We ran DFT (r2SCAN) on Mg2AlCr3O6(CO3)2 (space group R3) and found that its energy of formation is -2.31 eV/atom.

When CaO₃Zn₂ (space group R-3m) is calculated with DFT (r2SCAN), the energy of formation is -1.95 eV/atom.

We ran r2SCAN+rVV10 on GeSeTe (space group P2₁/m) and found that its energy of formation is -0.04 eV/atom.

We ran DFT (r2SCAN) on B₅C₃₆N₅ (space group P3m1) and found that its energy of formation is -0.30 eV/atom.

When Ca11B16 (space group P4/mmm) (no spin) is calculated with DFT (r2SCAN), the energy of formation is -0.23 eV/atom.

When IrNaO₂ (space group R-3m) is calculated with r2SCANh, the energy of formation is -1.19 eV/atom.

When TaGe9 (space group Cmcm) is calculated with DFT (r2SCAN), the energy of formation is -0.01 eV/atom.

When Rb3YNb2O8 (space group P-3m1) is calculated with DFT (r2SCAN), the energy of formation is -2.84 eV/atom.

When HfMgMn₂ (space group P1) is calculated with DFT (r2SCAN), the energy of formation is -0.10 eV/atom.

We ran r2SCAN+rVV10 on sinoite (disilicon dinitride oxide) and found that its energy of formation is -1.87 eV/atom. Experimentally, Si2ON2 (Cmc21) has a formation enthalpy of -887.5 kJ/mol (sinoite, 298.15 K).

When Ga₄O₂₄Sr₇Ta₄Ti (space group P1) is calculated with DFT (r2SCAN), the energy of formation is -3.01 eV/atom.

When chalcopyrite BeCN₂ is calculated with r2SCAN+rVV10, the energy of formation is -0.54 eV/atom.

We ran r2SCAN+rVV10 on Ag₃ScTe₅Zr (space group Cm) and found that its energy of formation is -0.64 eV/atom.

We ran r2SCAN+U on Cu₅FeO₁₃Rh₆ (space group P-6m2) and found that its energy of formation is -0.96 eV/atom.

When CaNb₂S₆ (space group P1) is calculated with DFT (r2SCAN), the energy of formation is -1.29 eV/atom.

When MgVN2 (space group P2/c) is calculated with DFT (r2SCAN), the energy of formation is -1.15 eV/atom.

We ran DFT (r2SCAN) on barium fluorosilicate (space group R-3m) and found that its energy of formation is -3.84 eV/atom. When BaSiF6 (R-3m) is measured, the formation enthalpy is -2894 kJ/mol (298 K).

When Pd5Te7 (space group C2/m) is calculated with DFT (r2SCAN), the energy of formation is -0.25 eV/atom.

We ran r2SCAN+U on LiO₂V (space group I4₁/amd) and found that its energy of formation is -2.46 eV/atom.

When As₄BiCd₄Tl (space group P2/m) is calculated with r2SCAN+rVV10, the energy of formation is -0.09 eV/atom.

When BO₆PSi (space group Fdd2) is calculated with r2SCAN0, the energy of formation is -2.69 eV/atom.

We ran DFT (r2SCAN) on CuGaNiS₃ (space group C222₁) and found that its energy of formation is -0.61 eV/atom.

We ran DFT-PBEsol on Al₂Mn₄MoTa (space group P4/mmm) and found that its energy of formation is -0.21 eV/atom.

When AgO (space group C2/m) is calculated with DFT (r2SCAN), the energy of formation is -0.13 eV/atom. When Ag2O2 (P21/c) is measured, the formation enthalpy is -5.8 kcal/mol (298 K).